Simulation summary

ReVS3Se in P3m1, no. 156, on the lattice of SnReS3Se by HSE06 -> largest local spin magnetic moment μ_spin 1.373 Bohr magnetons
SnHfSe4 in P2/m, no. 10 by PBE+D3(BJ) -> E_f -0.80 eV per atom
In2SbAs in P-4m2 by PET-OMat-S (machine-learned potential) -> volume per atom 33.0 Å³ per atom
Fe2RuBiO6 in R3, no. 146 by MS2 -> mean density of states in a window of roughly ±0.2 eV centred on EF 0.765 states/eV per atom, degree of spin polarisation around EF -11.57 %, largest local spin magnetic moment μ_spin 2.408 Bohr magnetons
Ni3Zr in Pm-3m, no. 221, on the lattice of TiNi3 by PBEsol -> mean distance to the closest neighbouring atom 2.518 Å, Zr-site bond length averaged over the 12 nearest neighbours 2.518 Å
Bi3Tl2Pt4Br3, freestanding sheet by PBE (remark: doubtful) -> VBM depth below vacuum 4.97 eV
2H-SiC in P63mc, started as wurtzite by WC -> K0 219 GPa; vs measured: SiC (phase not stated): bulk modulus 221 GPa
CuGd2RbSe4 in Cmcm, no. 63 by PBE+U -> net magnetic moment μ 0.00 Bohr magnetons per atom
Nb2Ta4N3 in Cm, no. 8, +2% biaxial strain in the (001) plane by rSCAN -> mean density of states in a window of roughly ±0.2 eV centred on EF 0.358 states/eV per atom
CuPt-ordered InGaAs2 in R3m, -1.5% biaxial strain in the (0001) plane by PBE (remark: without LO-TO splitting) -> top zone-centre optical mode 237 cm^-1
In2GeSiO7 in Cm, +1% biaxial strain in the (010) plane by PBEsol -> calculated band gap 2.39 eV
Mo4S6TeSe, freestanding sheet by HSE06 -> calculated band gap 2.14 eV